Calculated properties

Al0.25Ga0.75N coherently grown on (0001)-oriented GaN, Ga atom (bonded to 3 N at 1.95 to 2.00 Å; 1.9 Å from the defect's centre; 4.1 Å into the GaN from the interface at the N face (000-1) of GaN) at an N vacancy (charge 0; spin moment 1 μB; 3.6 Å into the GaN from the interface at the N face (000-1) of GaN) in a stack; PBEsol ΔSCF on HSE06 geometries (remark: atoms' shifts narrowly missed their lab check; one small model of the interface; the alloy is an ordered stand-in; includes a move of the unpaired electrons, which photoemission may not show); Ga 2p final-state shift vs. the average peak position in the interior of the pristine GaN: -0.58 eV